According to DFT-HSE06, interstitial hydrogen in amorphous indium tin oxide (In:Sn = 9:1) (mean over samples) (remark: a learned potential made the glass; not checked against measurements; the RPA puts such levels lower in energy; some of its traps are shallow in r2SCAN, and may ionise in a larger cell) has a transition level below conduction band (+1/-1, between each charge's most stable site) of -1.16 eV. At the DD-PBE0 level, interstitial O in amorphous In-Ga-Zn oxide (In:Ga:Zn = 3:1:1) (at a site where it rests at charge 0 as a peroxide ion, with O bonded to Zn at 1.99 Å, In at 2.18 Å, and O bonded to In at 2.15 Å, In at 2.24 Å, In at 2.64 Å) (remark: a learned potential made the glass; not checked against measurements, and a related check on crystals missed; a single hole may be bound too weakly; one site in one model; includes a lasting rearrangement of the glass) shows a transition level below conduction band (-1/-2) of 1.37 eV and a transition level above valence band (-1/-2) of 1.60 eV.